Computed values

Within PBE0, the C-C pair (C_Si–C_Si) in alpha-quartz SiO2 (remark: the host may rearrange around C_Si–C_Si(-2); some electrons of C_Si–C_Si(-2) may be the host's own; some electrons of C_Si(-2) may be the host's own; the host may rearrange around C_Si(-2)) is found to have a binding energy (positive if they attract) (C_Si(-2) + C_Si(0) → C_Si–C_Si(-2)) of 1.62 eV.
Within r2SCAN, the B-Sn pair (B_Si–Sn_Si) in diamond cubic Si (Fd-3m, no. 227) is found to have a binding energy (positive if they attract) (B_Si(-1) + Sn_Si(0) → B_Si–Sn_Si(-1)) of 0.18 eV.
Within r2SCAN, the Y-Y pair (Y_Ca–Y_Ca) in fluorite CaF2 (remark: the host may rearrange around Y_Ca–Y_Ca(-1); the host may rearrange around Y_Ca(-1)) is found to have a binding energy (positive if they attract) (Y_Ca(-1) + Y_Ca(0) → Y_Ca–Y_Ca(-1)) of 1.13 eV.
stannite CdCu2GeS4(001) (top layer half a plane of Cu, then 2 S) was studied in r2SCAN, where its tensile surface stress averaged over directions equals -0.1 N/m.
Within r2SCAN, the (001) surface of BaCaCuO3 (C2/m) (ending in Ba over O, from the bulk band edges) (remark: The ionisation energy lies outside the usual range, so it may be wrong) is found to have an ionization potential of 1.29 eV.
Within r2SCAN with HSE06 band edges, Mg on the Li site (Mg_Li) in PrLiO2 (P21/c, no. 14) (in the growth environment that most promotes this defect) is found to have a formation energy with Fermi level at valence band top (charge +1) of -3.06 eV.
2H-MoTe2(0001) (P63/mmc, no. 194) (top layer Te, then Mo) was studied in r2SCAN+rVV10, where its outer atoms move out from slab middle (Te) equals 0.00 Å.
Al on the Ti site (Al_Ti) in TiCaSiO5 (C2/c, no. 15) was studied in r2SCAN with HSE06 band edges, where its emission width at 300 K (electron capture at charge 0) equals 0.84 eV.
CuAg2PS4(101) (I-4, no. 82) (top layer half a plane of Ag, then S, from the bulk band edges) was studied in HSE06, where its electron affinity equals 3.50 eV.
Within r2SCAN with HSE06 band edges, N on O's site in Ba2Zr7O16 (R-3) (site 18f at 0.01 0.29 0.14) (remark: further charges may be stable) is found to have a zero phonon line (electron capture at charge 0) of 3.63 eV, a relaxation energy (electron capture at charge 0) of 1.27 eV, a mean phonon energy (electron capture at charge 0) of 55 meV, a lower bound on the Huang Rhys factor (electron capture at charge 0) of 22.8, a classical barrier to nonradiative capture (electron capture at charge 0) of 1.11 eV and an emission peak if radiative (electron capture at charge 0) of 2.37 eV.
A single Sc ↔ Sn site swap in Sn6Mn6Sc (P6/mmm, no. 191) (charge: 0) was studied in r2SCAN, where its energy to exchange two nearby atoms equals 1.16 eV.
Within HSE06, AuGeP(001) (C2, no. 5) (top layer Ge, then Au, from the bulk band edges) is found to have an ionization potential of 4.73 eV.
Interstitial Ca in CaZn3O4 (Cm) was studied in r2SCAN with HSE06 band edges (remark: further charges may be stable), where its transition level above valence band (+2/+1) equals 2.85 eV, its transition level below conduction band (+2/+1) equals 0.17 eV, its transition level above valence band (+1/0) equals 2.98 eV and its transition level below conduction band (+1/0) equals 0.04 eV.
Within HSE06, the (010) surface of BaCaCoN2 (C2/m) (ending in BaCaCoN2 over BaCaCoN2, from the bulk band edges) is found to have an ionization potential of 3.64 eV.
Within r2SCAN, Cu13La(110) (Fm-3c, no. 226) (top layer LaCu, then Cu and, on the other side, top layer Cu, then 2 Cu) is found to have a mean surface energy of 1.58 J/m² and a mean tensile surface stress averaged over directions of 1.1 N/m.
A H interstitial defect (H_i) in BaS3 (P-421m, no. 113) was studied in r2SCAN+rVV10 with HSE06 band edges, where its zero phonon line (electron capture at charge 0) equals 1.39 eV, its relaxation energy (electron capture at charge 0) equals 0.75 eV, its emission peak if radiative (electron capture at charge 0) equals 0.64 eV and its emission width at 300 K (electron capture at charge 0) equals 0.49 eV.